PBE+D3(BJ) predicts that a two-dimensional crystal of Mo3SSe4Te [Cm] (1 layer thick) (remark: doubtful) has an ionization potential of 5.53 eV.
LDA gives GeBiSbSe4 [R3m] (remark: doubtful: it includes the strain energy of another functional's geometry) a formation energy of -0.30 eV/atom.
GGA-PBE predicts that a (100) slab of Si3C2Ge [C2] (t_film = 15.2 Å) has an ionization potential of 4.71 eV.
GGA-PBEsol predicts that Cd substituting for Ga in a sheet of InGa2Al3Te6 (1 in 6) (remark: doubtful) has a work function of 4.73 eV.
HSE06@PBE gives a (010) slab of InGaAlP3 [Cm] (t_film = 5.9 Å) a theoretical smallest direct gap of 1.565 eV.
GGA-PBEsol predicts that a (001) slab of alpha-Sn (H-terminated 9.8 Å slab) has an ionization potential of 4.78 eV.
SevenNet-0 (machine-learned potential) gives a Cu_Ni center in Hf2PtNiGe2 [P-4m2] (1 out of 4) a substitution energy of 0.95 eV.
LAK gives Ti3Hf2C2N3 [R3m] a density of states within about 0.4 eV of the Fermi level of 0.283 states/eV per atom.
r²SCAN gives a neutral V vacancy in ZrVP [Pnma] (24-atom cell, from the pure elements) a formation energy of 1.97 eV.
GGA-PBE predicts that Ga substituting for In in Al3In [R-3m] (under -1.5% of biaxial strain in the (111) plane, 1 in 9) has a lattice constant a of 5.923 Å, a lattice constant c of 7.544 Å, a mean distance from the doped site to its 12 nearest neighbours of 2.929 Å and a change in volume per atom of -0.653 %.
GGA-PBEsol gives a Cu_Fe center (next to 8 Co and 4 Pt) in Fe2Co3Pt3 [P-4m2] (doped with 12.5% copper) a density of states within about 0.4 eV of the Fermi level of 0.999 states/eV per atom, a spin polarisation near the Fermi level of -41.07 %, a net spin moment of the cell of 44.4 μB and a largest spin moment on one atom of 2.925 μB.
GGA-PBEsol gives B2 AlCo [Pm-3m] a volume of 11.2 Å³/atom.
vdW-DF-cx predicts that a vanadium substitutional on titanium in HfTiS4 [P3m1] (1 out of 4) has a net spin moment of the cell of 1 μB and a largest spin moment on one atom of 0.945 μB.
GGA-PBEsol predicts that the (11-20) surface of CoAg [R-3m] (6.7 Å film) has a magnetic moment of 0.86 μB/atom.
PBE0@PBE predicts that a two-dimensional crystal of Sn4Se5S3 has a theoretical band gap of 2.18 eV.
GGA-PBE gives the (100) surface of Ba3Al2Si2 [Immm] (8.5 Å film) a density of states within about 0.2 eV of the Fermi level of 0.815 states/eV per atom.